First-principles data

We ran r2SCAN on a (11-20) film of MgZn4S5 (about 8 Å thick (on the ordered crystal's own axes), with Te for the outermost S) and found that its E_vac − E_VBM is 5.87 eV.
We ran r2SCAN on hexagonal MoP and found that its density of states within about 0.2 eV of the Fermi energy is 0.360 states/eV per atom and its average electron speed at the Fermi level is 6.565 10⁵ m/s.